First-principles data

low-cristobalite SiO2(101) (single-silanol coverage: 4.9 nm⁻²), band of the symmetric C-H stretch of CH3 bonded to N (mixed with the C-H stretch of CH3 bonded to N; 6 modes per cell) at the reacting site after the step Hf-O-H* + Hf(NMe2)4 → Hf-O-Hf(NMe2)3* + HNMe2 (earlier: HfCl4 binds at O-H and loses Cl as HCl, then H2O replaces the grafted group's Cl with OH, releasing HCl (three times)), cell area 1.6 nm²
functional: r2SCAN+rVV10
remark: such values missed their lab check in r2SCAN+rVV10; the product may have lower forms
harmonic wave number of the lowest-energy mode in the band: 2928 cm-1
harmonic frequency ω of the band's highest-frequency mode: 2942 cm-1

clean (-111) facet of m-HfO2, band of the rock of CH3 bonded to Si (mixed with the antisymmetric Si-C stretch of CH3 bonded to Si; the 2nd highest in wavenumber of 3 such; 2 modes per cell) at the reacting site after the step SiMe3Cl → SiMe3* + Cl*, cell area 1.3 nm²
functional: r2SCAN+rVV10
remark: such values missed their lab check in r2SCAN+rVV10; the product may have lower forms
harmonic wave number of the lowest-energy mode in the band: 737 cm-1
harmonic frequency ω of the band's highest-frequency mode: 767 cm-1

Si(100)-(2×1), with one OH and one H on each dimer, and every OH on the same side of the row, band of the Si-O stretch of OH bonded to Si (2 modes per cell) at the reacting site before the step O-H* + MoO2Cl2 → O-MoO2Cl* + HCl, 1.2 nm² cell
functional: r2SCAN+rVV10
harmonic wave number of the lowest-energy mode in the band: 804 cm-1
harmonic frequency ω of the band's highest-frequency mode: 818 cm-1

clean Ir(111), band of the bend of CH bonded to two C and Ir (the 5th highest in wavenumber of 5 such; 3 modes per cell) at the reacting site before the step C5H5* + H* → CpH (earlier: CpH dissociates at a bond to H), cell area 1.0 nm²
functional: r2SCAN+rVV10
remark: such values missed their lab check in r2SCAN+rVV10
harmonic wave number of the lowest-energy mode in the band: 839 cm-1
harmonic frequency ω of the band's highest-frequency mode: 862 cm-1

β-Si3N4(10-10) with surface densities of 4.5 nm⁻² for NH2 and 4.5 nm⁻² for NH, band of the rock of CH3 bonded to Si (the highest in wavenumber of 3 such; 3 modes per cell) at the reacting site after the step N-H* + SiMe3(NMe2) → N-SiMe3* + HNMe2, cell area 1.3 nm²
functional: r2SCAN+rVV10
remark: such values missed their lab check in r2SCAN+rVV10; the product may have lower forms
harmonic wave number of the lowest-energy mode in the band: 850 cm-1
harmonic frequency ω of the band's highest-frequency mode: 865 cm-1
ω_harm for an E-field along the surface normal: 850 cm-1
harmonic wavenumber for an electric field parallel to the surface: 855 cm-1

hydroxylated α-Al2O3(0001) surface with 15.3 bridging OH groups per nm², band of the Al-O stretch of OH bonded to two Al (4 modes per cell) at the reacting site after the step O-H* + MoOCl4 → O-MoOCl3* + HCl, cell area 1.4 nm²
functional: r2SCAN+rVV10
remark: such values missed their lab check in r2SCAN+rVV10; the product may have lower forms; less sure, as it couples to atoms that were held
harmonic wave number of the lowest-energy mode in the band: 669 cm-1
harmonic frequency ω of the band's highest-frequency mode: 723 cm-1
ω_harm for an E-field along the surface normal: 696 cm-1
harmonic wavenumber for an electric field parallel to the surface: 689 cm-1

clean Ru(0001), band of the in-plane vibration of H bonded to three Ru (mixed with the bend of NH bonded to three Ru; 2 modes per cell) at the reacting site after the step NH2* → NH* + H* (earlier: NH2 is adsorbed alone), cell area 1.0 nm²
functional: r2SCAN+rVV10
remark: such values missed their lab check in r2SCAN+rVV10; the product may have lower forms
harmonic wave number of the lowest-energy mode in the band: 720 cm-1
harmonic frequency ω of the band's highest-frequency mode: 743 cm-1